At the RPBE//rev-vdW-DF2 level, Ir(acac)(CO)2(a) → Ir(CO)2(a) + acac(a) on B-covered Ir(111), 23.0 B per nm² (1.61 nm² cell, acac: acetylacetonate) (remark: the layer has a lower arrangement that the search missed; the search may have missed a lower arrangement of the layer; DFT didn't follow the whole path) shows a barrier height from the adsorbed reactant to the transition state of 0.50 eV, an apparent activation barrier, referenced to the gas-phase reactant of -0.08 eV and a transition-state destabilisation relative to the clean surface, both energies referenced to the gas (positive = less stable) of -0.58 eV.
According to rev-vdW-DF2, the reaction Ru(EtCp)(dmpd)* → Ru(CH3C(CH)CHC(CH2)CH3)(EtCp)* + H* on Ru(10-15) precovered with 1.2 (EtCp) per nm² (1.69 nm² cell, dmpd: 2,4-dimethylpentadienyl) (remark: this method missed its lab check on clean surfaces' barriers) has a barrier height from the adsorbed reactant to the transition state of 0.33 eV, an apparent activation barrier, referenced to the gas-phase reactant of -3.44 eV and a transition-state destabilisation relative to the clean surface, both energies referenced to the gas (positive = less stable) of 0.36 eV.